rSCAN gives VCoSi (P63/mmc) a N(E) within ~0.4 eV of E$_F$ of 0.978 states/eV per atom.
DFT (PBEsol) gives Cs2Cd2PSb (P4mm) a N(E) within ~0.4 eV of E$_F$ of 0.095 states/eV per atom.